DFT results

CuMg5O6 [C2/m] / r²SCAN+U / calculated density: 4.16 g/cm3 / energy relative to the most stable decomposition products: 30 meV/atom
orthorhombic sodium tetrachlorobismuthate [P2_12_12] / r²SCAN+rVV10 / calculated density: 3.73 g/cm3 / energy relative to the most stable decomposition products: -1 meV/atom / E_coh per atom: 3.01 eV/atom
Au2TlSb [Pmc21] / DFT-r2SCAN / calculated density: 11.07 g/cm3 / E_coh per atom: 2.94 eV/atom / total density of states (TDOS) at EF: 0.17 per eV per atom
tetragonal Mo2S [P4/nmm] / DFT-r2SCAN / calculated density: 7.40 g/cm3 / energy relative to the most stable decomposition products: 247 meV/atom / E_coh per atom: 4.98 eV/atom / total density of states (TDOS) at EF: 0.59 per eV per atom
LiCu2Al [P63/mmc] / DFT-r2SCAN / calculated density: 4.86 g/cm3 / energy relative to the most stable decomposition products: 112 meV/atom / E_coh per atom: 3.34 eV/atom / total density of states (TDOS) at EF: 0.36 per eV per atom
trigonal Hf4Te3Se5 [P3m1] / DFT-r2SCAN / calculated density: 7.12 g/cm3 / energy relative to the most stable decomposition products: 9 meV/atom
trigonal lead(II) perrhenate [P-3] / DFT-r2SCAN / calculated density: 5.96 g/cm3 / energy relative to the most stable decomposition products: -166 meV/atom / E_coh per atom: 5.44 eV/atom; vs observed: PbRe2O8 (phase not stated): density = 6.93 g/cm³
hexagonal HgGa2Se2 [P-6m2] / r²SCAN+rVV10 / calculated density: 6.28 g/cm3 / E_coh per atom: 2.93 eV/atom
orthorhombic Cs2Au2Cd [Immm] / r²SCAN+rVV10 / calculated density: 7.83 g/cm3 / energy relative to the most stable decomposition products: 55 meV/atom / E_coh per atom: 2.31 eV/atom / total density of states (TDOS) at EF: 0.51 per eV per atom
cubic LiCuO2 [Fd-3m] / r²SCAN+U+rVV10 / calculated density: 5.03 g/cm3 / energy relative to the most stable decomposition products: 7 meV/atom
K2NaSbSeS3 [P21] / r²SCAN+rVV10 / calculated density: 3.06 g/cm3 / energy relative to the most stable decomposition products: 0 meV/atom / E_coh per atom: 3.24 eV/atom
orthorhombic MgAl4SiP6 [C222] / DFT-r2SCAN / calculated density: 2.33 g/cm3 / energy relative to the most stable decomposition products: 22 meV/atom / E_coh per atom: 4.08 eV/atom
cubic CsTlNi2Mo3O12 [P2_13] / r²SCAN+U / calculated density: 5.00 g/cm3
BaSrScTaO6 [F-43m] / DFT-r2SCAN / calculated density: 6.67 g/cm3 / E_coh per atom: 6.77 eV/atom
monoclinic Sc4SeS4 [C2/m] / DFT-r2SCAN / calculated density: 3.52 g/cm3 / energy relative to the most stable decomposition products: 43 meV/atom / E_coh per atom: 5.51 eV/atom / total density of states (TDOS) at EF: 0.44 per eV per atom
Ca2PbGeTe4 [Cm] / r²SCAN+rVV10 / calculated density: 5.61 g/cm3 / energy relative to the most stable decomposition products: 32 meV/atom / E_coh per atom: 3.77 eV/atom
tetragonal hafnium titanate [I4_1/a] / DFT-r2SCAN / calculated density: 7.57 g/cm3 / energy relative to the most stable decomposition products: 19 meV/atom / E_coh per atom: 7.28 eV/atom; vs observed: HfTiO4 (Pbcn): density = 7.21 g/cm³
hexagonal LiBeP [P6_3mc] / DFT-r2SCAN / calculated density: 2.16 g/cm3 / energy relative to the most stable decomposition products: 45 meV/atom / E_coh per atom: 3.54 eV/atom; vs observed: LiBeP (anti-PbFCl type, P4/nmm): density = 1.98 g/cm³
orthorhombic magnesium dihydride [Cmce] / rev-vdW-DF2 / calculated density: 1.25 g/cm3 / energy relative to the most stable decomposition products: 75 meV/atom; vs observed: MgH2 (P42/mnm): density = 1.45 g/cm³
trigonal Mg3Zr9C2N10 [P-3m1] / DFT-r2SCAN / calculated density: 6.16 g/cm3 / energy relative to the most stable decomposition products: 0 meV/atom / E_coh per atom: 6.64 eV/atom / total density of states (TDOS) at EF: 0.13 per eV per atom
orthorhombic potassium lutetium double molybdate [Pbcn] / DFT-r2SCAN / calculated density: 4.86 g/cm3 / energy relative to the most stable decomposition products: -27 meV/atom / E_coh per atom: 5.88 eV/atom
pretulite (scandium(III) phosphate) / DFT-r2SCAN / calculated density: 3.69 g/cm3 / energy relative to the most stable decomposition products: -151 meV/atom / E_coh per atom: 6.29 eV/atom; vs observed: density = 3.7 g/cm³ (tetragonal)
kesterite Cu2ZnSiTe4 / r²SCAN+rVV10 / calculated density: 5.80 g/cm3 / E_coh per atom: 3.31 eV/atom; vs observed: Cu2ZnSiTe4 (stannite, I-42m): density = 5.77 g/cm³ (300 K, X-ray)
orthorhombic osmium(IV) sulfide [Pnnm] / DFT-r2SCAN / calculated density: 9.06 g/cm3 / energy relative to the most stable decomposition products: 27 meV/atom / E_coh per atom: 5.15 eV/atom; vs observed: OsS2 (Pa-3): cohesive energy = 5.19 eV per atom; OsS2 (cubic, Pa-3): density = 9.47 g/cm³